Computed values

compound, space group, case, theory, result
Al₈Ag₂RhTi, "P422, tetragonal", -, r2SCAN, formation energy per atom -0.12 eV/atom
CsIrTe2, R-3m, +0.75% uniaxial strain along [0001], HSE06, calculated minimum direct band gap 1.623 eV
Cu5AuIn2, I4/mmm, -, PBEsol, K_0 135 GPa
ZnLiBa₄, "P4/mmm, tetragonal", -, HSE06, elastic modulus C33 17.26 GPa; elastic modulus C44 7.95 GPa; polycrystalline Poisson's ratio ν (Hill average) 0.265; longitudinal sound velocity v_l (polycrystalline) 2.305 km s⁻¹; S-wave velocity of the polycrystalline material 1.304 km s⁻¹; Debye temperature Θ_D from the average sound velocity 118.7 K